Q: What does r²SCAN give for an O atom (bonded to 3 In and 1 Zn; to 2 In and 1 Zn without the defect; 2.93 Å from the defect) at interstitial H (charge -1; as H on metal; nearest metals Ga at 1.6 Å, Zn at 2.1 Å, In at 3.1 Å, Zn at 3.2 Å and In at 3.3 Å) in amorphous InGaZnO_x (In/Ga/Zn molar ratio 3/1/2) (remark: not checked against measurements; a learned potential made the glass; usually not the lowest form at this charge; includes a lasting rearrangement of the glass; without the cell's charged background, about 0.2 eV higher per unit of positive charge; with the core hole its sign may differ)?
A: The O 1s binding energy shift in the initial-state approximation, relative to the O mean in the pristine film is 0.00 eV and the initial-state ΔBE(O 1s) vs. the same atom without the defect is 0.19 eV.

Task: estimate the r²SCAN result for an O atom (bonded to 1 In and 2 Ga; 3.96 Å from the defect) at an O vacancy holding one H (charge -1; as H on metal; the missing O was bonded to 2 In and 1 Ga; nearest metals Ga at 1.5 Å, In at 2.0 Å, In at 2.4 Å, Ga at 3.0 Å and Ga at 3.4 Å) in amorphous indium gallium oxide with an atomic In:Ga ratio of 1:2 (remark: not checked against measurements; a learned potential made the glass; metals trap two of the electrons, and in HSE06 such forms are almost never as stable as charge +1; without the cell's charged background, about 0.2 eV higher per unit of positive charge; with the core hole its sign may differ).
Answer: O 1s binding energy shift in the initial-state approximation, relative to the O mean in the pristine film -0.10 eV and initial-state ΔBE(O 1s) vs. the same atom without the defect -0.01 eV

Q: What does r²SCAN give for an O atom (bonded to 1 In and 3 Ga; 3.73 Å from the defect) at interstitial H (charge -1; as a hydroxyl; nearest metals Ga at 2.4 Å, Ga at 2.5 Å, Ga at 2.5 Å, Ga at 2.8 Å and In at 2.9 Å) in amorphous In-Ga oxide (In:Ga = 1:1) (remark: not checked against measurements; a learned potential made the glass; it may ionize in a larger cell; metals trap two of the electrons, and in HSE06 such forms are almost never as stable as charge +1; includes a lasting rearrangement of the glass; without the cell's charged background, about 0.2 eV higher per unit of positive charge; with the core hole its sign may differ)?
A: The O 1s binding energy shift in the initial-state approximation, relative to the O mean in the pristine film is 0.03 eV and the initial-state ΔBE(O 1s) vs. the same atom without the defect is 0.02 eV.

Q: What does r²SCAN give for an O atom (bonded to 1 In, 1 Ga and 2 Zn; 2.97 Å from the defect) at an O vacancy (charge 0; the missing O was bonded to 1 In and 2 Zn; nearest metals Zn at 1.9 Å, In at 1.9 Å, Zn at 2.3 Å, Ga at 2.8 Å and Ga at 3.0 Å) in amorphous InGaZnO4 (remark: not checked against measurements; a learned potential made the glass; with the core hole its sign may differ)?
A: The O 1s binding energy shift in the initial-state approximation, relative to the O mean in the pristine film is 0.35 eV and the initial-state ΔBE(O 1s) vs. the same atom without the defect is 0.13 eV.

Q: What does r²SCAN give for an O atom (bonded to 1 In, 1 Ga and 2 Zn; 2.99 Å from the defect) at interstitial H (charge +1; as a hydroxyl; nearest metals Zn at 2.5 Å, Zn at 2.5 Å, In at 2.5 Å, Ga at 2.8 Å and Ga at 2.8 Å) in amorphous InGaZnO_x (In/Ga/Zn molar ratio 4/2/3) (remark: not checked against measurements; a learned potential made the glass; without the cell's charged background, about 0.2 eV higher per unit of positive charge; with the core hole its sign may differ)?
A: The O 1s binding energy shift in the initial-state approximation, relative to the O mean in the pristine film is -0.31 eV and the initial-state ΔBE(O 1s) vs. the same atom without the defect is 0.10 eV.

Q: What does r²SCAN give for an O atom (bonded to 2 In and 2 Ga; 2.57 Å from the defect) at interstitial H (charge -1; as H on metal; nearest metals In at 1.7 Å, In at 2.0 Å, Ga at 2.6 Å, Ga at 2.7 Å and Ga at 3.5 Å) in amorphous InGaZnO_x (In/Ga/Zn molar ratio 3/2/1) (remark: not checked against measurements; a learned potential made the glass; usually not the lowest form at this charge; without the cell's charged background, about 0.2 eV higher per unit of positive charge; with the core hole its sign may differ)?
A: The O 1s binding energy shift in the initial-state approximation, relative to the O mean in the pristine film is 0.39 eV and the initial-state ΔBE(O 1s) vs. the same atom without the defect is 0.04 eV.

Q: What does r²SCAN give for an O atom (bonded to 2 Ga and 1 Zn; 3.32 Å from the defect) at an O vacancy (charge 0; the missing O was bonded to 3 Ga; nearest metals Ga at 1.5 Å, Ga at 1.7 Å, Ga at 2.3 Å, Ga at 3.1 Å and Zn at 3.1 Å) in amorphous InGaZnO_x (In/Ga/Zn molar ratio 1/4/1) (remark: not checked against measurements; a learned potential made the glass; with the core hole its sign may differ)?
A: The O 1s binding energy shift in the initial-state approximation, relative to the O mean in the pristine film is -0.01 eV and the initial-state ΔBE(O 1s) vs. the same atom without the defect is 0.03 eV.

Task: estimate the r²SCAN result for an O atom (bonded to 3 In and 1 Zn; to 3 In without the defect; 3.63 Å from the defect) at an O vacancy holding one H (charge +1; as H on metal; the missing O was bonded to 3 In and 1 Zn; nearest metals Zn at 1.6 Å, In at 2.1 Å, In at 2.6 Å, Zn at 3.0 Å and In at 3.0 Å) in amorphous In-Ga-Zn oxide (In:Ga:Zn = 5:1:3) (remark: not checked against measurements; a learned potential made the glass; without the cell's charged background, about 0.2 eV higher per unit of positive charge; with the core hole its sign may differ).
Answer: O 1s binding energy shift in the initial-state approximation, relative to the O mean in the pristine film -0.34 eV and initial-state ΔBE(O 1s) vs. the same atom without the defect -0.09 eV

Q: What does r²SCAN give for an O atom (neighbours Ga at 1.86 Å (which has 4 O), Ga at 1.88 Å (5 O), Ga at 2.00 Å (6 O); H at 2.19 Å; 2.19 Å from the defect) at an O vacancy holding two H (charge 0; as two H on metals; the missing O was bonded to 4 Ga; nearest metals Ga at 1.8 Å, Ga at 2.1 Å, Ga at 2.2 Å, Ga at 2.3 Å and Ga at 3.2 Å) in non-crystalline Ga2O3 (remark: not checked against measurements; a learned potential made the glass; with the core hole its sign may differ)?
A: The O 1s binding energy shift in the initial-state approximation, relative to the O mean in the pristine film is -0.02 eV and the initial-state ΔBE(O 1s) vs. the same atom without the defect is 0.73 eV.

Task: estimate the r²SCAN result for an O atom (bonded to 1 Ga and 3 Zn; 3.55 Å from the defect) at interstitial H (charge +1; as a hydroxyl; nearest metals Zn at 2.5 Å, Zn at 2.6 Å, Zn at 2.6 Å, Zn at 2.9 Å and Zn at 3.0 Å) in amorphous InGaZnO_x (In/Ga/Zn molar ratio 1/1/2) (remark: not checked against measurements; a learned potential made the glass; includes a lasting rearrangement of the glass; without the cell's charged background, about 0.2 eV higher per unit of positive charge; with the core hole its sign may differ).
Answer: O 1s binding energy shift in the initial-state approximation, relative to the O mean in the pristine film -0.03 eV and initial-state ΔBE(O 1s) vs. the same atom without the defect 0.06 eV

Task: estimate the r²SCAN result for an O atom (bonded to 1 In and 2 Ga; 3.25 Å from the defect) at an O vacancy holding one H (charge -1; as H on metal; the missing O was bonded to 2 In and 1 Ga; nearest metals Ga at 1.5 Å, In at 1.7 Å, In at 2.3 Å, Ga at 3.8 Å and In at 3.9 Å) in amorphous InGaZnO_x (In/Ga/Zn molar ratio 2/1/1) (remark: not checked against measurements; a learned potential made the glass; metals trap two of the electrons, and in HSE06 such forms are almost never as stable as charge +1; without the cell's charged background, about 0.2 eV higher per unit of positive charge; with the core hole its sign may differ).
Answer: O 1s binding energy shift in the initial-state approximation, relative to the O mean in the pristine film -0.44 eV and initial-state ΔBE(O 1s) vs. the same atom without the defect -0.11 eV

Task: estimate the r²SCAN result for an O atom (neighbours Ga at 1.86 Å (which has 4 O), In at 2.06 Å (5 O), In at 2.17 Å (3 O); 3.22 Å from the defect) at an O vacancy (charge 0; the missing O was bonded to 3 In; nearest metals In at 1.4 Å, In at 2.1 Å, In at 2.2 Å, In at 3.2 Å and In at 3.6 Å) in amorphous InGaZnO_x (In/Ga/Zn molar ratio 10/1/1) (remark: not checked against measurements; a learned potential made the glass; with the core hole its sign may differ).
Answer: O 1s binding energy shift in the initial-state approximation, relative to the O mean in the pristine film 0.43 eV and initial-state ΔBE(O 1s) vs. the same atom without the defect -0.42 eV